Q: What does rSCAN give for MnVO4 (space group Cmmm)?
A: The calculated band gap E_g is 0.00 eV.

Q: What does GFN1-xTB (tight binding) give for Ge2Si7C (space group Imm2)?
A: The V/N is 20.1 Å3/atom.

Task: estimate the r²SCAN-L result for Au2ScCaGe2 (space group P-3m1).
Answer: density of states N(E) averaged over approximately E_F ± 0.2 eV 0.463 states/eV per atom

Q: What does Hartree-Fock give for AlCrF6 (space group Fm-3m) (on the lattice of MoAlF6)?
A: The net spin moment is 0.38 Bohr magnetons per atom.